DFT results

In2Zr5Sc (Pbam, no. 55) was studied in DFT (r2SCAN), where its CIE L* equals 80, its redness (a*) equals 1, its CIELAB b* equals 6 and its colour coordinate C* (CIELAB) equals 6. Within DFT (r2SCAN), In2AuRh2 (P4/mbm, no. 127) is found to have a CIE L* of 78, a redness (a*) of 0.00, a CIELAB b* of 12 and a colour coordinate C* (CIELAB) of 12.